KSbB2O6 [Cc, No. 9] by r2SCAN => electronic permittivity by r2SCAN 2.81
Zr3Te2 [I4/mmm] by r2SCAN+D4 => formation energy -0.8 eV per atom
K2NiPdF6 [P4/m], double counting: following, kelvin: 600 by PBEsol+DMFT at 600 K => magnetic ions' share of the states at the poorer edge of the gap by DMFT, taken as 0 if there is no gap or a wide band sets it 53 %
Sr2SbI [R-3m, No. 166] by PBE => computed least direct gap 1.44 eV
Al(OH)3 [Cc, No. 9] by r2SCAN+rVV10 => density 2.79 g/cm³, energy above competing phases 25 meV/atom, cohesive energy 4.66 eV/atom; vs lab value: Al(OH)3 (P21/c): cohesive energy = 716.42 kcal/mol (enthalpy of atomisation at 298.15 K); Al(OH)3 (phase not stated): density = 2.4 g/cm³ (288 to 298 K)
matlockite-type BaClF by r2SCAN => density 4.53 g/cm³, energy above competing phases -54 meV/atom, cohesive energy 5.04 eV/atom; vs lab value: density = 4.51 g/cm³ (tetragonal, 291 K)
FeB3O6 [P63/m, No. 176] by r2SCAN+U => largest atomic moment 4.05 μB, magnetisation 0.00 T, lead of parallel spins over the best other order -1 meV per magnetic atom
Na2AgO2 [Immm] by r2SCAN => mass that the first step gives off as O2 4.3 %
LiHgSBr [Pmma] by PBE => volume 27 Å³ per atom
Ba2H4P2O6(HPO4) [P1, No. 1] by r2SCAN => magnetic moment 0.0 μB per atom
NiPO4 [Cmcm, No. 63] by r2SCAN+U => magnetic moment 0.4 μB per atom
Ag2MnS2 [Cc, No. 9] by r2SCANh => computed band gap 2.5 eV
K3Cr4F12 [P1, No. 1] by r2SCAN+U => magnetic moment 0.8 μB per atom
Rb3Bi2Br9 [P-3m1, No. 164] by HSE06 => computed band gap 3.1 eV; vs lab value: Rb3Bi2Br9 (orthorhombic, Pnma): band gap = 2.62 eV
Tl3TaS4 [I-43m, No. 217] by HSE06 => computed band gap 3.2 eV; vs lab value: band gap = 2.6 eV
La2CH2 [Pnma, No. 62] by r2SCAN+rVV10 => magnetic moment 0.0 μB per atom
Ba2(OH)4·3H2O [Pm, No. 6] by r2SCAN+rVV10 => volume 10 Å³ per atom
K2AuAs [Cmcm, No. 63] by PBE => density 4.72 g/cm³, energy above competing phases -50 meV/atom, cohesive energy 2.47 eV/atom
PbS2 [I4/mcm, No. 140] by r2SCAN+rVV10 => computed band gap 0.2 eV
NaCrGe2O6 pyroxene by r2SCAN (remark: the magnetic order is undecided) => largest atomic moment 2.41 μB, magnetisation 0.31 T, lead of parallel spins over the best other order 0.0 meV per magnetic atom
Li2MnOSe [I4/mmm, No. 139], transition: Néel by r2SCAN fit to orders => Curie-Weiss temperature by the fit to orders -585 K, magnon bandwidth by the fit to orders 37 meV, magnon speed by the fit to orders 14.3 km/s
Ba2ScOsO6 [Fm-3m, No. 225] by r2SCAN => density 7.41 g/cm³, energy above competing phases -119 meV/atom, cohesive energy 6.12 eV/atom
Fe3CrO6 [Cmc21, No. 36], transition: Curie by r2SCAN+U fit to orders => Curie-Weiss temperature by the fit to orders -1072 K
KCrCl3 [Pnma] by r2SCAN => density 2.70 g/cm³, cohesive energy 3.41 eV/atom, states at Fermi level 0.094 per eV per atom
KZnAuS2 [Cmme, No. 67] by r2SCAN+rVV10 => formation energy -0.9 eV per atom
NbSiBr7Cl [C2/m, No. 12] by HSE06 => computed least direct gap 2.01 eV
YZrO2N [P63cm, No. 185] by r2SCAN, harmonic => lowest optical phonon at Γ (negative if imaginary) by r2SCAN 92 cm⁻¹, highest phonon at Γ without the LO shift by r2SCAN 715 cm⁻¹, lowest phonon among the waves that double the cell (negative if imaginary) by r2SCAN 56 cm⁻¹, most imaginary phonon (negative, or 0 if there is none) by r2SCAN 0 cm⁻¹, top of the phonon spectrum by r2SCAN 736 cm⁻¹, mean phonon frequency by r2SCAN 348 cm⁻¹
La6LuY2Ir [Cmcm, No. 63] by r2SCAN => formation energy -0.2 eV per atom
Cu2BeO3 [Cmc21, No. 36] by r2SCAN => density 5.38 g/cm³, energy above competing phases 209 meV/atom, cohesive energy 4.65 eV/atom, states at Fermi level 0.42 per eV per atom
TiVSi [P4/nmm, No. 129] by r2SCAN => magnetic moment 0.0 μB per atom
LiSbS2 [C2/c] by r2SCAN => magnetic moment 0.0 μB per atom
LiNdS2 [Pm, No. 6], gap: HSE06, wavelength: 589, thickness: 500 by an independent-particle absorption spectrum (PBE, shifted to HSE06's gap) (remark: 4f levels left out) => computed height of the onset of absorption above the band gap 1.63 eV, absorption coefficient at 589 nm 0.44 per μm, limiting solar efficiency of a film 500 nm thick 13.6 %, refractive index at 589 nm 2.65, birefringence at 589 nm 0.133